At the r2SCAN on HSE06 geometries level, a N-on-O substitution complexed with a N-on-O substitution (N_O–N_O) in MgO (magnesium monoxide) (charge +1, spin 1/2, about D2h symmetry, nucleus: Mg with 5 O at 2.07 to 2.12 Å and 1 N at 2.25 Å, 2.25 Å from the atom with the most spin, mean of 4 alike) (remark: this charge is never the stable one) shows an e²qQ/h for ²⁵Mg of 3.49 MHz and a Voronoi spin population of the atom of 0.028 electrons.